Calculated properties

PBEsol on HSE06 geometries run on diamond cubic Si (Fd-3m), interstitial Fe next to interstitial H, charge +1, spin 1, about Cs symmetry, nucleus: Si with 4 Si at 2.35 to 2.38 Å and 1 Fe at 2.83 Å, 2.83 Å from the atom with the most spin, mean of 2 alike (remark: the isotropic part lacks core polarization) finished: Si-29 contact hyperfine constant = -7.63 MHz, anisotropic ²⁹Si hyperfine constant b (A∥ = a + 2b) = -1.20 MHz